Calculated properties

rev-vdW-DF2//r2SCAN+rVV10 run on C2H6 on the fully Si–OH terminated 4H-SiC(0001) surface, coverage 1.02 per nm², intact (remark: not checked against measurements; an idealized termination) finished: adsorbate binding energy Eb (more negative = stronger binding) = -0.18 eV
transition-state theory on optB88-vdW//r2SCAN+rVV10 (no better than guessing on published processes) run on bare W(110) versus amorphous SiO2 with 4.1 OH per nm², initial uptake of dimethylbis(methylcyclopentadienyl)hafnium after the inhibitor aniline (100 Pa; a layer with a one-molecule gap in each cell wherever it stays), precursor at 10 Pa (remark: r2SCAN+rVV10 missed its lab check on sticking probabilities; first steps on ideal surfaces, not a film's selectivity; one patch of a glass that a learned potential made; the slab has a lower form; this approach missed its lab check on selectivity; uptake on W(110) may be too high) finished: log10 of the uptake rate ratio of W(110) to SiO2 at 150 °C = 0.0, log10 of the uptake rate ratio of W(110) to SiO2 at 250 °C = -0.2, log10 of the uptake rate ratio of W(110) to SiO2 at 350 °C = -0.6
binary-encounter-Bethe (BEB) theory on Hartree-Fock orbitals with an ωB97M-V threshold run on gaseous FeH2(CO)2, name: dicarbonyldihydridoiron (remark: not checked against measurements; Hartree-Fock's electronic state may differ from DFT's) finished: total ionization cross section at an incident electron energy of 10 eV = 0.121 Å², total ionization cross section at an incident electron energy of 12 eV = 0.476 Å², total ionization cross section at an incident electron energy of 15 eV = 1.28 Å², total ionization cross section at an incident electron energy of 20 eV = 2.68 Å², total ionization cross section at an incident electron energy of 30 eV = 5.45 Å², total ionization cross section at an incident electron energy of 50 eV = 8.00 Å²
r2SCAN+rVV10 run on Si(111) whose top-layer Si atoms each carry one H, etch step (*Si)SiH2F + HF(g) → *SiH + SiH2F2(g) (HF breaking the last Si-Si back bond), 1.15 nm² cell (remark: this method missed its lab check on barriers) finished: activation energy Ea, referenced to the adsorbed state = 1.35 eV, ETS relative to the separated reactants = 1.05 eV, barrier for the reverse step, starting from the adsorbed products = 2.47 eV
r2SCAN on r2SCAN+rVV10 geometries run on hydroxylated monoclinic HfO2(-111), with 2.3 terminal OH and 2.3 bridging OH per nm², C atom (bonded to H, 2 C and Ru; one of 9 alike) of intact adsorbed RuCp2, coverage 0.76 per nm² finished: net Bader charge of the carbon atom in the ground state = -0.13 e, Bader charge on core-ionised C, counting the hole's positive charge = -1.23 e, adsorbate's uptake of Bader electrons in response to core ionisation (overstates the charge transfer) = 0.09, range of initial-state C 1s core-level shifts among like atoms (max − min) = 0.07 eV
HSE06 on r2SCAN geometries run on a-InGaZnO4 obtained at a quenching rate of 3 K ps⁻¹, O atom (bonded to 1 Ga and 2 Zn; 3.70 Å from the defect) at an O vacancy holding one H (charge -1; as H on metal; the missing O was bonded to 1 In and 2 Ga; nearest metals Ga at 1.6 Å, In at 1.6 Å, Ga at 2.2 Å, In at 3.1 Å and Ga at 3.6 Å) (remark: such values missed their lab check; a learned potential made the glass; metals trap two of the electrons, and in HSE06 such forms are almost never as stable as charge +1) finished: ¹⁷O QCC (C_Q) = 5.15 MHz
RPBE run on SiO2 on Si(110), Si dangling bond (backed by three Si, a centre of the Pb family) near the interface, 0.7 Å into the Si from interface 2, total charge 0, reaction: Si• + HF → Si-F + H (remark: one path at one site in one model; the released atom ends up bonded, not free; an end point may not be fully relaxed; not checked against measurements) finished: final-state energy, EFS, with the bare neutral dangling bond and HF in the gas phase as the energy zero = 0.55 eV, ΔE_rxn (separated reactants → separated products) = 0.92 eV
scalar-relativistic MP2 run on pair of neutral Si and Hf atoms in vacuum, lowest electronic state found, spin-unrestricted (remark: less sure, as one determinant describes the pair poorly; unlike r2SCAN's) finished: Nα − Nβ at R = 1.6 Å = 0.00
transition-state theory on r2SCAN+rVV10 run on bare Cu(111) surface, reaction HfCp(NMe2)3 → Hf(C5H5)(NMe2)2* + NMe2* (HfCp(NMe2)3 = (cyclopentadienyl)tris(dimethylamido)hafnium) at a full inhibitor layer of butanethiol (bound by BuSH → C4H9S* + ½ H2; 6.1 per nm²), 1.48 nm² cell, gas at 10 Pa (remark: not checked against measurements; a surface atom is drawn up, over an unknown barrier; from a constrained structure, not a true saddle; includes a rearrangement of the surface; the final products' energy is unknown; the inhibitors move aside, over an unknown barrier; with estimated vibrations) finished: log10 of the net rate per site in s⁻¹ at 150 °C, for this reaction in the absence of competing ones = -39.0, log10 of the net rate per site in s⁻¹ at 250 °C, for this reaction in the absence of competing ones = -32.6, log10 of the net rate per site in s⁻¹ at 350 °C, for this reaction in the absence of competing ones = -28.2
rev-vdW-DF2 run on substitutional C at a lattice site 5.2 Å below the ferromagnetic Ni(100) surface, C relaxes off the site (remark: this method missed its lab check on pure metals) finished: E_f(C_Ni) referenced to CH4(g) − 2 H2(g) and to FM bulk Ni = 3.03 eV
rev-vdW-DF2 run on SiH3CH2CHCH2 surface species on NiSi(010) with Ni and Si in the outermost layer (axis lengths b < a < c) (remark: this method missed its lab check on binding energies) finished: ΔG_ads (harmonic approximation, 200 °C, 10 Pa) = -1.17 eV, ΔG_ads (harmonic approximation, 300 °C, 10 Pa) = -0.85 eV, ΔG_ads (harmonic approximation, 400 °C, 10 Pa) = -0.53 eV
harmonic transition-state theory on optB88-vdW//rev-vdW-DF2 run on elementary step *SiI2N(C(CH3)(NCH3))(CH3) → *SiIN(C(CH3)(NCH3))(CH3) + *I over NiSi2(111) (Si-terminated) (remark: the same calculation in rev-vdW-DF2 missed its lab check on barriers; no saddle was found on the path) finished: decadic logarithm of the forward rate coefficient in s⁻¹ at 200 °C = 12.9, decadic logarithm of the forward rate coefficient in s⁻¹ at 300 °C = 13.0, decadic logarithm of the forward rate coefficient in s⁻¹ at 400 °C = 13.1, base-10 logarithm of the per-site reverse rate constant in s⁻¹ at 300 °C and unit coverages = 9.4
rev-vdW-DF2//r2SCAN+rVV10 run on Ru(EtCp)2 adsorbed on bare anatase TiO2(101), coverage 0.52 per nm², intact (remark: not checked against measurements) finished: adsorbate binding energy Eb (more negative = stronger binding) = -0.74 eV
r2SCAN+rVV10 on r2SCAN geometries run on interstitial Cu in amorphous Si3N4, mean over cells' lowest sites (remark: not checked against measurements; a learned potential made the glass; the guest binds to a flaw of the glass in some cells; inside a band) finished: (2+/+) charge transition level above the VBM = -0.09 eV
HSE06 on r2SCAN geometries run on amorphous In-Ga-Zn oxide (In:Ga:Zn = 2:1:2), O atom (bonded to 3 In; 3.43 Å from the defect) at an O vacancy (charge 0; the missing O was bonded to 1 In, 1 Ga and 1 Zn; nearest metals Ga at 1.5 Å, Zn at 1.6 Å, In at 2.2 Å, Zn at 3.3 Å and Zn at 3.4 Å) (remark: such values missed their lab check; a learned potential made the glass) finished: ¹⁷O QCC (C_Q) = 2.85 MHz
r2SCAN-D4/SMD//B3LYP-D4 with no outer waters and a literature proton hydration energy run on the aqueous half-reaction [MnO3(OH)] + e⁻ ⇌ [MnO3(OH)]⁻ (remark: the same calculation in ωB97M-V/SMD missed its lab check; the method's mean absolute error on like measurements is 0.26 V) finished: standard electrode potential vs SHE = 1.34 V
HSE06 on r2SCAN geometries run on amorphous InGaZnO_x (In/Ga/Zn molar ratio 1/1/2), Zn atom (bonded to 4 O at 1.90 to 2.12 Å), defect-free, quenched sample 3 (remark: such values missed their lab check; a learned potential made the glass) finished: ⁶⁷Zn NMR quadrupolar coupling parameter C_Q = -25.1 MHz
rev-vdW-DF2//r2SCAN+rVV10 run on Y2O3 (bixbyite), (111) surface, no adsorbates, reaction Y(hfac)* + Hhfac(g) → Y(hfac)2* + H* (on O) at a top Y atom (originally bonded to 5 O), 1.94 nm² cell (remark: not checked against measurements; a state may be metastable) finished: ΔE_rxn for the ligand-uptake step = -1.96 eV
HISS run on monoclinic Ga2O3, Ag atom occupying a Ga lattice site (Ag_Ga), on the Ga site with 6 O neighbours at a mean 2.00 Å, net spin 0 μB at charge +2 and 1 μB at charge +1 (remark: a lower electronic state was found; such values missed their lab check) finished: lattice relaxation energy in charge state +2, starting from the relaxed structure of charge state +1 = 1.12 eV, Huang–Rhys S of the final charge state +2 after a vertical transition at the geometry of charge state +1 = 22, effective phonon energy ħΩ in charge state +2, along the +2/+1 configuration coordinate = 44 meV, lattice relaxation energy in charge state +1, starting from the relaxed structure of charge state +2 = 1.13 eV, Huang–Rhys S of the final charge state +1 after a vertical transition at the geometry of charge state +2 = 28, effective phonon energy ħΩ in charge state +1, along the +2/+1 configuration coordinate = 34 meV
transition-state theory with Eckart tunneling on ωB97M-V//ωB97X-D3(BJ) run on gas-phase oxidative addition Pt(acac)2 + H2O → PtH(acac)2(OH), acac: acetylacetonate (remark: this method missed its lab check on rates; may be far slower at low pressure) finished: log10 rate constant (cm3 molecule-1 s-1, 100 °C, high-P limit) = -40.9, log10 rate constant (cm3 molecule-1 s-1, 200 °C, high-P limit) = -35.0, log10 rate constant (cm3 molecule-1 s-1, 300 °C, high-P limit) = -31.1, log10 rate constant (cm3 molecule-1 s-1, 400 °C, high-P limit) = -28.4
scalar-relativistic r2SCAN run on pair of neutral F and Ta atoms in vacuum, lowest electronic state found, head-on collision, by centre-of-mass energy (remark: not checked against measurements) finished: turning-point distance for a collision energy of 300 eV = 0.692 Å, turning-point distance for a collision energy of 1000 eV = 0.4921 Å, turning-point distance for a collision energy of 3000 eV = 0.3366 Å
TASK on r2SCAN geometries run on SnO2 (P42/mnm) heavily doped with F to 1.1×10²¹ cm⁻³ (2.08% substitution of O), periodic array of neutral dopants, at the undoped r2SCAN lattice, no spin-orbit coupling (remark: not checked against measurements) finished: shift of the valence band maximum on doping, referenced to the host atomic cores = -0.047 eV, valence-band-edge spectral weight after doping = 97 %, F-projected weight of the valence-band edge = 0.1 %, conduction-band shift ΔEc relative to the undoped crystal, aligned at the host cores = -0.113 eV, CBM spectral weight = 99 %, F-projected weight of the conduction-band edge = 0.5 %
PBEsol on rescaled r2SCAN geometries run on NiAl in Pm-3m, interstitial Cl, under 1 bar each of HCl and H2, if no compound forms (remark: not checked against measurements; the small cell strains the interstitial, raising its energy) finished: log10 of the chlorine solubility (atoms per host atom) at 100 °C = -87.2, log10 of the chlorine solubility (atoms per host atom) at 400 °C = -50.4, log10 of the chlorine solubility (atoms per host atom) at 800 °C = -33.2
DFT-HSE06 run on Er-doped polar orthorhombic HfO2 (Pca2₁) with Er on 12.5% of cation sites and charge-compensating vacancies on 3.12% of O sites, stress-free, one quasi-random Hf28Er4O62 cell, single domain, axis 1 the long one and 3 along the polarization as counted from fluorite (remark: not checked against measurements) finished: 33 component of the piezoelectric strain tensor d = -0.6 pm/V, 31 component of the piezoelectric strain tensor d = 0.3 pm/V, 32 component of the piezoelectric strain tensor d = -2.3 pm/V, 15 component of the piezoelectric strain tensor d = 2.0 pm/V, 24 component of the piezoelectric strain tensor d = 7.3 pm/V, d33,f (clamped film, along c) = -1.31 pm/V
r2SCAN+rVV10 run on anatase TiO2 with 1 Ta for Ti and 1 N for O in 16 formula units, lowest arrangement found, stress-free, space group Pm (remark: not checked against measurements) finished: effective coordination number (ECN) of tantalum = 5.9, largest deviation of Ta from its ideal lattice site = 0.04 Å, largest deviation of O from its ideal lattice site = 0.06 Å, largest deviation of N from its ideal lattice site = 0.03 Å
r2SCAN-D4/SMD//B3LYP-D4 with 12 explicit outer waters run on the aqueous equilibrium [Al(H2O)6]³⁺ + C2F3O2⁻ ⇌ [Al(C2F3O2)(H2O)5]²⁺ + H2O, ligand, in any protonation state: trifluoroacetate (remark: the same calculation in ωB97M-V/SMD missed its lab check; the method's mean absolute error on like measurements is 1.9 log units) finished: log₁₀ K_bind (25 °C) = 2.4
HSE06-D3(BJ)//r2SCAN+rVV10 run on a-Ta2O5 with a surface OH coverage of 4.7 per nm², reaction O-H* + Ru(EtCp)(dmpd) → O-Ru(dmpd)* + EtCpH (Ru(EtCp)(dmpd) = (2,4-dimethylpentadienyl)(ethylcyclopentadienyl)ruthenium), 1.27 nm² cell (remark: not checked against measurements; one patch of a glass that a learned potential made; the slab has a lower form) finished: reaction energy with the products still adsorbed, referenced to the separated reactants = -0.73 eV, ΔEr for non-interacting reactants going to non-interacting products = 1.20 eV, by-product desorption energy = 1.93 eV
r2SCAN+rVV10 run on (0001) LaF3, reaction La* + CO(g) → La(CO)* at a top La atom (originally bonded to 9 F), 1.33 nm² cell (remark: not checked against measurements) finished: ΔE_rxn for the ligand-uptake step = -0.37 eV
r2SCAN+rVV10 run on polar orthorhombic (Pca21) ZrO2 with Zn on 3.12% of the cation sites and compensating vacancies on 1.56% of the O sites, (111) film at -2% biaxial strain, one quasi-random Zr31ZnO63 cell finished: cell volume divided by the number of cation sites = 33.19 Å3, mean polar off-site displacement of the anion sublattice from fluorite = 0.288 Å, average biaxial film stress σf (compressive negative) = -7.4 GPa
DFT-r2SCAN run on Ru in P63/mmc, #194, dissolved Ni (remark: this method missed its lab check on differences between solutes) finished: equilibrium Ea for diffusion via vacancies, from the ground-state site = 4.72 eV
r2SCAN+rVV10 run on AlN(10-10), with one NH2 on each top Al and one H on each top N, loss peak (mostly the antisymmetric N-H stretch of weakly hydrogen-bonded NH2 bonded to Al) in the infrared difference spectrum (after less before, reacting groups only, field normal to the surface, 20 cm-1 line width) of the step N-H* + HfCl4 → N-HfCl3* + HCl, 0.9 nm² cell (remark: not checked against measurements; noisy force constants; the product may have lower forms) finished: per-cell reduction in infrared intensity IIR, from peak height as a single-line equivalent = 1.2 km/mol
LAK on r2SCAN geometries run on amorphous In-Ga-Zn oxide (In:Ga:Zn = 2:1:1), O atom (bonded to 2 In and 1 Zn at 1.88 to 2.09 Å), defect-free, quenched sample 7 (remark: such values missed their lab check; a learned potential made the glass) finished: ¹⁷O QCC (C_Q) = 3.22 MHz